Task: estimate the r2SCAN+rVV10 result for a 3-layer WSe2 structure ordered AbA, CaC, AcA from bottom to top (stacking notation starts at the bottom, capitals mark anions).
Answer: lattice const. (fixed to the 1L value) 3.303 Å

Q: What does r2SCAN+rVV10 give for a 5-layer stack of BN in Ab Bc Ca Bc Ca stacking (stacking notation starts at the bottom, capitals mark anions)?
A: The lattice const. (fixed to the 1L value) is 2.498 Å, the ΔV (top vacuum − bottom vacuum) is 239.8 mV and the vertical electric polarisation P_2D (upwards taken as positive) is 2.123 pC/m.